PBE0@PBE run on Al2O3 (R3m), (0001)-plane biaxial strain: -3%, cell clamped out of plane finished: computed electronic band gap = 7.11 eV; vs measured: unstrained Al2O3 (α, R-3c): band gap = 8.8 eV (300 K)
HSE06@PBE run on Na2Mg2CS (P4mm), -0.75% biaxial strain in the (001) plane finished: computed electronic band gap = 1.47 eV